Simulation summary

Calculations on Li₂PNO₆ (R32) with r²SCANh yield a theoretical widest band gap in the vicinity of the Fermi level of 4.299 eV and a theoretical electronic gap between occupied and empty levels of 4.299 eV. Calculations on the (001) surface of ZnSiO3 (C2/m) (16.6 Å film) with WC yield an E_vac − E_VBM of 7.71 eV. With rigid-ion Morse (force field), we obtain for AlZnScO₄ (R3m) (remark: without LO-TO splitting) a maximum zone-center phonon frequency (no LO-TO splitting) of 795 cm⁻¹. With PBEsol, we obtain for the (010) surface of brannerite-type CdV2O6 (C2/m) (3.5 Å film) an E_vac − E_CBM of 5.15 eV. Calculations on barium-site lithium (Li_Ba) in cubic perovskite ZrBaO₃ (1/7 substitution) with MACE-MPA-0 (machine-learned potential) yield a ΔE_sub of 3.70 eV. Calculations on a sheet of SbGaSe2Te (R3m) (1 layer) with PBE (remark: doubtful: it includes the strain energy of another functional's geometry) yield an enthalpy of formation of -0.25 eV/atom. Calculations on a 2D slab of CdTeMoO₆ (P4̄2₁m) (1L) with r²SCAN+D3(BJ) yield a reciprocal of the direction-averaged inverse hole effective mass of 3.568 m₀. With PBE+D3(BJ), we obtain for SnGe3S8 (I-42m) a mass density of 3.588 g/cm^3, a ⟨dNN⟩ of 2.266 Å, a cell parameter a of 5.027 Å, a lattice parameter c of 21.72 Å, a mean nearest-neighbour (NN) distance of germanium for a coordination number of 4 of 2.256 Å and a mean nearest-neighbour (NN) distance of tin for a coordination number of 4 of 2.415 Å. With PBEsol, we obtain for the (1 0 0) facet of PtTiSi₂ (Pmn2₁) (6.0 Å thick layer) a DOS within ~0.2 eV of EF of 0.623 states/eV per atom. With r²SCAN+D3(BJ), we obtain for a 2D slab of ordered Sb₂Se₀.₅Te₂.₅ (C2/m) (2 ML) a theoretical bandgap of 0.53 eV. Calculations on TiZn₄SiO₈ (F4̄3m) with PBE yield a theoretical bandgap of 2.59 eV. With PBEsol, we obtain for the (112̄0) facet of zincite (ZnO) (9.9 Å thick layer) a theoretical Eg (direct) of 1.197 eV. Measurements on bulk ZnO (adamantine, P63mc) find a band gap of 3.3 eV (300 K).